Computed values

With DFT-PBEsol, we obtain for AgIrW2 (Pmm2, orthorhombic) an incompressibility of 294 GPa.